DFT results

Ag2CuAsO4 [P1, no. 1], Fe_Ag defect by the study of a defect (r2SCAN, along one configuration coordinate) → defect emission linewidth (FWHM) at room temperature 0.33 eV, total Huang-Rhys (HR) factor of the defect centre 8.0
Cu2HgSiSeS3 [Cm], pair: Cu Hg by PET-MAD, in a cluster expansion on structures that the potential relaxed and DFT didn't → order–disorder temperature TOD from a cluster expansion (CE) of ML-potential energies 1310 K, proportion of antisites at 1000 K predicted by a cluster expansion of machine learning interatomic potential energies 15.2 %, cluster-expansion ordering energy based on a machine-learned interatomic potential 27 meV/atom
Ti2Sn3O10 [Cmm2], Rh on Ti's site by the study of a defect (r2SCAN, against HSE06's band edges) → defect formation energy E_f (EF at midgap, most favorable chemical potentials) 0.31 eV
Zn2Si2Sb3P [C2], (11-1) surface by r²SCAN → surface energy γ 0.7 J m⁻²
ilmenite-type MgGeO3 [R-3] by r²SCAN → ΔEf -2.3 eV/atom [experimental value: MgGeO3 (phase not stated): formation enthalpy -1208.3 kJ/mol (298 K)]
dicalcium germanate [Imma, no. 74] by r2SCAN+rVV10 → ΔEf -2.8 eV/atom
InAlSb2 [P-4m2], (112) surface by r²SCAN (remark: on (112), C next to Al, H to Al and Sb) → dissociation barrier of adsorbed CH4 (r2SCAN) 1.56 eV, ΔE‡_diss from CH4(g) (r²SCAN) 1.464 eV, dissociative chemisorption energy of CH4 with fragments on neighbouring sites at the r²SCAN level 0.53 eV, r2SCAN TS energy for CH4 dissociation relative to the gas-phase molecule and clean surface 1.46 eV
CuC3N3H4Cl [P-1] by HSE → computed minimum vertical gap between the valence and conduction bands 3.84 eV
Ag16OsTa15O48 [R-3] by r²SCAN → density 9.28 g/cm³, energy above the convex hull of competing phases 13 meV/atom, cohesive energy of the solid 6.01 eV/atom, DOS at EF 0.00 per eV per atom
hafnon (hafnium orthosilicate), neutral v_Si defect, Si-rich conditions by r²SCAN → defect formation enthalpy ΔHf 13.8 eV
YTa3O9 [P2_1, no. 4] by an optimally tuned hybrid with spin-orbit coupling → computed Eg 5.4 eV
BiGa7Rh8F48 [R-3, no. 148] by r2SCAN0 → ΔEf -2.5 eV/atom
LiAg4Sb(010) slab [Cmmm, no. 65] by r²SCAN → workfunction 3.8 eV
calcium tantalum oxynitride [Pmc2_1, no. 26] by r²SCAN → mean atomic volume 12 A^3/atom
yttrium dodecaboride(110) slab [Fm-3m, no. 225] by r²SCAN → surface energy γ 2.6 J m⁻²
InO(OH) [Pmn21] by HSE06+D3 → ΔEf -1.5 eV/atom
ZnBeSi2N4 [Pc], (010) surface by r2SCAN+rVV10 → EA (semi-local DFT) 1.61 eV, ionisation potential from a semi-local functional 6.69 eV
magnesium zirconium trioxide(10-14) slab [R-3, no. 148] by r²SCAN → surface energy γ 1.1 J m⁻²
GeAs2Te4 [R-3m, no. 166], v_Ge defect by a hydrogen-like model (on r2SCAN+rVV10's band mass) (remark: a hydrogen-like estimate) → defect acceptor level above the VBM (DD-RSH-CAM) 0.00 eV, min(ET − EV, EC − ET) for the deepest defect level in DD-RSH-CAM 0.00 eV
W2Mo3Si3 [Ibam, no. 72] by r²SCAN → modulus of rigidity (G) 134 GPa, modulus of elasticity 345 GPa
Mg2Mo3O8 [P6_3mc, no. 186] by HSE → computed minimum vertical gap between the valence and conduction bands 2.98 eV, computed Eg^SOC 2.98 eV
Sc4Ni2In5 [Pbam, no. 55] by r²SCAN → total magnetic moment per atom 0.0 μB per atom
strontium digallide [P6/mmm, no. 191], face: (0 0 1), rich: Ga by r²SCAN → E_surf of the energetically preferred (001) termination in the Ga-rich limit 0.77 J m⁻², work function of the energetically preferred (001) termination in the gallium-rich limit 3.75 eV
Ca2Ir2Ga [Immm, no. 71] by r2SCAN+rVV10 → modulus of rigidity (G) 45 GPa, modulus of elasticity 117 GPa